Compound & Space group & Functional & Remark & Result \\
\hline
Y₈P₃Te₃Se & #166 & r2SCAN+rVV10 & - & theoretical band gap 0.00 eV \\
TiAu₆In & #12 & r2SCAN meta-GGA & - & bulk modulus 140 GPa \\
Ba₂HfO₄ & #139 & r2SCAN meta-GGA & - & bulk over shear modulus 1.92; longitudinal sound speed 5.26 km/s; transverse sound speed 2.91 km/s; mean sound speed 3.24 km/s; Debye temperature 378 K; minimum lattice thermal conductivity 0.94 W/(m K) \\
Sr₂CaMg₂ & #127 & r2SCAN meta-GGA & metallic, and in good metals electrons carry most of the heat & bulk over shear modulus 2.29; longitudinal sound speed 3.80 km/s; transverse sound speed 2.00 km/s; mean sound speed 2.23 km/s; Debye temperature 194 K; minimum lattice thermal conductivity 0.37 W/(m K) \\